Formula & Symmetry & Case & Theory & Remark & Result \\
\hline
Ge(SeO₃)₂ & P2₁/c & nitrogen incorporated on the oxygen sublattice (NO), 4e site, x = 0.28, y = 0.16, z = 0.98, in the growth limit that most favours the defect & r2SCAN with HSE06 band edges & - & E_f(q = 0, E_F = E_VBM) 4.21 eV; E_f(q = -1, E_F = E_VBM) 6.74 eV \\
Zr₄Co₂In₄Sn & P2/m & (100)-oriented surface, Sn-terminated, with In beneath and, on the other side, In-terminated, with Zr beneath & r2SCAN & - & γ_avg 1.18 J m⁻²; average of the principal surface stresses (mean of both faces, tension positive) 1.8 N/m \\
Ba₂CaO₂F₂ & I4/mmm & (103)-oriented surface, terminated by half a layer of O, with F beneath, from the bulk band edges & HSE06 & - & ionization potential (IP) 4.6 eV \\
Cu2Al2SeS3 & C2 & Nd on Cu's site & r2SCAN with HSE06 band edges & 4f levels left out & (2+/+) double donor level above the valence band 1.57 eV; (2+/+) double donor level below the conduction band 1.28 eV; (+/0) donor level above the valence band 1.95 eV; (+/0) donor level below the conduction band 0.90 eV; (0/-) acceptor level above the valence band 2.77 eV; (0/-) acceptor level below the conduction band 0.08 eV \\
Sr₂Al₂O₅ & Ima2 & magnesium incorporated on the aluminum sublattice (MgAl), 4a site at (0, 0, 0.5) & r2SCAN with HSE06 band edges & further charges may be stable; Its formation energy is below zero at every Fermi level, so either the crystal takes up this defect in bulk, or a competing phase that would limit it isn't listed & number of unpaired spins in charge state 0 1; number of unpaired spins in charge state -1 0.00 \\
CaSn₂O₄ & Imma & (011)-oriented surface, terminated by half a layer of Ca, with Sn beneath & r2SCAN & - & Ca surface-atom displacement along the outward normal, referenced to the slab center -0.28 angstrom \\
ordered Mg₀.₅Zn₀.₅O & Pmc2₁ & - & r2SCAN & - & distance between the nearest magnesium and oxygen atoms 1.96 angstrom; distance between the nearest zinc and oxygen atoms 1.97 angstrom \\
Cr2SiO4 & Fddd & neutral Si vacancy, Si-rich & r2SCAN+U & - & change in total magnetic moment 0.0 μ_B \\
CaTe₂ & Pa3̄ & nitrogen incorporated on the tellurium sublattice (NTe) & r2SCAN+rVV10 with HSE06 band edges & - & number of unpaired spins in charge state +1 2; number of unpaired spins in charge state 0 1; number of unpaired spins in charge state -1 0.00 \\
RuIrO₄ & Cmmm & (010)-oriented surface, O-terminated, with RuIrO₂ beneath & r2SCAN & - & O surface-atom displacement along the outward normal, referenced to the slab center 0.02 angstrom \\
Gd₂Ir₃Al₉ & Cmcm & (110)-oriented surface, Al-terminated, with GdIr₂Al₅ beneath & r2SCAN & - & Gd magnetic moment (topmost sites, within atomic spheres) 7.16 μ_B \\
RhOF & Pmmn & - & r2SCAN+rVV10 & - & energy above the hull (EAH) 65 meV atom⁻¹; E_coh per atom 4.46 eV atom⁻¹; theoretical density 6.71 g/cm³ \\